NH3 adsorbed on Ru(10-15) precovered with 8.9 O per nm² (1.35 nm² cell) was studied in rev-vdW-DF2 (remark: the layer rearranges into a higher form than its reference, and a lower one may exist; the search may have missed a lower arrangement of the layer), where its nearest-neighbour N_ads–Ru_surf distance equals 2.18 Å and its adsorbate N–H bond length equals 1.03 Å.